[DFT-r2SCAN] AgBi₂PtO₆ (R3): hyperbolic window width = 0.00 eV, average interband contribution to Im(ε) in the 800–2500 nm range = 4.4
[DFT-r2SCAN] Mg₈Zn₂Al (Immm): hyperbolic window width = 0.00 eV, average interband contribution to Im(ε) in the 800–2500 nm range = 61
[DFT-r2SCAN] La₂RhZn₇ (P4̄m2): hyperbolic window width = 0.00 eV, average interband contribution to Im(ε) in the 800–2500 nm range = 46
[r2SCAN+rVV10] SrCa₂P (R3̄m): hyperbolic window width = 0.00 eV, average interband contribution to Im(ε) in the 800–2500 nm range = 15
[DFT-r2SCAN] LaMgSn₂ (P4/mmm): hyperbolic window width = 0.00 eV, average interband contribution to Im(ε) in the 800–2500 nm range = 34
[DFT-r2SCAN] ScZr4Pd5 (P4/mmm): hyperbolic window width = 0.00 eV, average interband contribution to Im(ε) in the 800–2500 nm range = 32
[DFT-r2SCAN] Hf₄PtAl (I422): hyperbolic window width = 0.00 eV, average interband contribution to Im(ε) in the 800–2500 nm range = 57
[DFT-r2SCAN] SrAg3Zn (P63/mmc): hyperbolic window width = 0.00 eV, average interband contribution to Im(ε) in the 800–2500 nm range = 36
[DFT-r2SCAN] Hf₅Zn (P4/mmm): hyperbolic window width = 0.00 eV, average interband contribution to Im(ε) in the 800–2500 nm range = 35
[DFT-r2SCAN] Sc₅Rh₆Sn (Immm): hyperbolic window width = 0.00 eV, average interband contribution to Im(ε) in the 800–2500 nm range = 43
[r2SCAN+rVV10] Sr₂Pt₄InBi₃ (P4̄m2): hyperbolic window width = 0.00 eV, average interband contribution to Im(ε) in the 800–2500 nm range = 29
[DFT-r2SCAN] CaLaRhGa (Amm2): hyperbolic window width = 0.00 eV, average interband contribution to Im(ε) in the 800–2500 nm range = 39
[DFT-r2SCAN] YPd₂GeSi (I4mm): hyperbolic window width = 0.00 eV, average interband contribution to Im(ε) in the 800–2500 nm range = 26
[DFT-r2SCAN] Y₂IrCu₂ (C2/m): hyperbolic window width = 0.00 eV, average interband contribution to Im(ε) in the 800–2500 nm range = 36
[DFT-r2SCAN] V2CoNi (P4/mmm): hyperbolic window width = 0.00 eV, average interband contribution to Im(ε) in the 800–2500 nm range = 46
[DFT-r2SCAN] Ca₂Mg₁₇ (R3̄m): hyperbolic window width = 0.00 eV, average interband contribution to Im(ε) in the 800–2500 nm range = 57
[DFT-r2SCAN] TaNbWMo3 (P21/m): hyperbolic window width = 0.00 eV, average interband contribution to Im(ε) in the 800–2500 nm range = 38
[DFT-r2SCAN] YCuSn (P6₃/mmc): hyperbolic window width = 0.15 eV, average interband contribution to Im(ε) in the 800–2500 nm range = 29
[DFT-r2SCAN] Y₂Ru₃Ge (R3̄m): hyperbolic window width = 0.00 eV, average interband contribution to Im(ε) in the 800–2500 nm range = 58
[DFT-r2SCAN] Ca₄ScZn₅ (P4/mmm): hyperbolic window width = 0.00 eV, average interband contribution to Im(ε) in the 800–2500 nm range = 20
[DFT-r2SCAN] Pr₂Ni₂Cd (P4/mbm): hyperbolic window width = 0.00 eV, average interband contribution to Im(ε) in the 800–2500 nm range = 48
[DFT-r2SCAN] Ca2Au3InAl4 (P-4m2): hyperbolic window width = 0.00 eV, average interband contribution to Im(ε) in the 800–2500 nm range = 29
[DFT-r2SCAN] Y₂Au₃Sn (Pmm2): hyperbolic window width = 0.00 eV, average interband contribution to Im(ε) in the 800–2500 nm range = 27
[DFT-r2SCAN] MnFeAl (P4/nmm): hyperbolic window width = 0.00 eV, average interband contribution to Im(ε) in the 800–2500 nm range = 42
[DFT-r2SCAN] MnRh₅Ir₂ (I4/mmm): hyperbolic window width = 0.00 eV, average interband contribution to Im(ε) in the 800–2500 nm range = 108
[DFT-r2SCAN] Pd₃Ge₄ (R3̄m): hyperbolic window width = 0.00 eV, average interband contribution to Im(ε) in the 800–2500 nm range = 37
[DFT-r2SCAN] Cu₂AgZn₈ (C2/m): hyperbolic window width = 0.00 eV, average interband contribution to Im(ε) in the 800–2500 nm range = 29
[DFT-r2SCAN] Sr₂PdAl₂ (C2/c): hyperbolic window width = 0.00 eV, average interband contribution to Im(ε) in the 800–2500 nm range = 31
[DFT-r2SCAN] Sc₂TiZn₆ (P6/mmm): hyperbolic window width = 0.00 eV, average interband contribution to Im(ε) in the 800–2500 nm range = 27
[DFT-r2SCAN] YMg4Ag2 (P42/mnm): hyperbolic window width = 0.00 eV, average interband contribution to Im(ε) in the 800–2500 nm range = 45
[DFT-r2SCAN] Pd₇InBi₂ (I4/mmm): hyperbolic window width = 0.00 eV, average interband contribution to Im(ε) in the 800–2500 nm range = 48
[DFT-r2SCAN] LaRhGa₂ (Cmcm): hyperbolic window width = 0.00 eV, average interband contribution to Im(ε) in the 800–2500 nm range = 31